Simulation summary

When tetragonal Cu4PtAl5 (P4/mmm) is calculated with SOGGA11, the D(E) averaged from about 0.2 eV below to about 0.2 eV above EF is 0.253 states/eV per atom. When rhombohedral ScSbSeTe2 (R-3m) is calculated with r2SCAN+D3(BJ), the D(E) averaged from about 0.2 eV below to about 0.2 eV above EF is 0.128 states/eV per atom. When tetragonal Co4Pt5In (P4/mmm) is calculated with LDA (VWN), the D(E) averaged from about 0.2 eV below to about 0.2 eV above EF is 1.139 states/eV per atom, the spin polarisation near the Fermi level is -61.07 % and the largest atomic spin magnetic moment is 1.854 μB. We ran DFT-PBEsol on orthorhombic VMnIrNi (Pmmm) (with the lattice vectors of VMnIrRh) (remark: doubtful) and found that its D(E) averaged from about 0.2 eV below to about 0.2 eV above EF is 0.990 states/eV per atom, its mean carrier speed at the Fermi energy is 2.786 10⁵ m/s, its spin polarisation near the Fermi level is -6.30 %, its largest atomic spin magnetic moment is 2.612 μB, its magnetocrystalline anisotropy energy E_MCA (positive favors an easy axis) is -0.279 meV/atom and its MCA energy density (+ easy axis, − easy plane) is -3.457 MJ/m³.